{"compound": "monoclinic wolframite-type CuWO4", "space_group": "P2/c", "method": "r2SCAN", "mean Bader basin volume V_Bader of Cu [Å³]": 9.0, "mean Bader basin volume V_Bader of W [Å³]": 8.9, "mean Bader basin volume V_Bader of O [Å³]": 11.8}
{"compound": "LaO6Ru2Sr", "space_group": "Pmn2_1", "method": "r2SCAN", "mean Bader basin volume V_Bader of Sr [Å³]": 15.1, "mean Bader basin volume V_Bader of La [Å³]": 17.4, "mean Bader basin volume V_Bader of Ru [Å³]": 11.0, "mean Bader basin volume V_Bader of O [Å³]": 11.4}
{"compound": "CsCuO", "space_group": "Cmcm", "method": "r²SCAN+rVV10", "mean Bader basin volume V_Bader of Cs [Å³]": 38.5, "mean Bader basin volume V_Bader of Cu [Å³]": 20.9, "mean Bader basin volume V_Bader of O [Å³]": 15.7}
{"compound": "Rh2Sm3", "space_group": "R-3", "method": "r2SCAN", "mean Bader basin volume V_Bader of Sm [Å³]": 21.8, "mean Bader basin volume V_Bader of Rh [Å³]": 28.3}
{"compound": "IrLiPa", "space_group": "P4/nmm", "method": "r2SCAN", "mean Bader basin volume V_Bader of Li [Å³]": 3.7, "mean Bader basin volume V_Bader of Pa [Å³]": 22.1, "mean Bader basin volume V_Bader of Ir [Å³]": 32.2}
{"compound": "AgPd3Sr3", "space_group": "Cmcm", "method": "r2SCAN", "mean Bader basin volume V_Bader of Sr [Å³]": 20.6, "mean Bader basin volume V_Bader of Pd [Å³]": 29.8, "mean Bader basin volume V_Bader of Ag [Å³]": 26.7}
{"compound": "YZrIr4", "space_group": "F-43m", "method": "r2SCAN", "mean Bader basin volume V_Bader of Y [Å³]": 13.5, "mean Bader basin volume V_Bader of Zr [Å³]": 14.0, "mean Bader basin volume V_Bader of Ir [Å³]": 19.1}
{"compound": "Ag3La6N", "space_group": "P2_1/c", "method": "r2SCAN", "mean Bader basin volume V_Bader of La [Å³]": 28.9, "mean Bader basin volume V_Bader of Ag [Å³]": 35.0, "mean Bader basin volume V_Bader of N [Å³]": 15.5}
{"compound": "GdLi8O6", "space_group": "R-3", "method": "r2SCAN", "mean Bader basin volume V_Bader of Li [Å³]": 3.0, "mean Bader basin volume V_Bader of Gd [Å³]": 13.8, "mean Bader basin volume V_Bader of O [Å³]": 17.6}
{"compound": "Br2Na4O", "space_group": "I4/mmm", "method": "r2SCAN", "mean Bader basin volume V_Bader of Na [Å³]": 9.6, "mean Bader basin volume V_Bader of O [Å³]": 21.0, "mean Bader basin volume V_Bader of Br [Å³]": 45.0}
{"compound": "AlCd3Sc4", "space_group": "P4/mmm", "method": "r2SCAN", "mean Bader basin volume V_Bader of Sc [Å³]": 13.1, "mean Bader basin volume V_Bader of Cd [Å³]": 29.8, "mean Bader basin volume V_Bader of Al [Å³]": 27.9}
{"compound": "AuCu2Pd5", "space_group": "I4/mmm", "method": "r2SCAN", "mean Bader basin volume V_Bader of Pd [Å³]": 15.2, "mean Bader basin volume V_Bader of Cu [Å³]": 11.1, "mean Bader basin volume V_Bader of Au [Å³]": 17.1}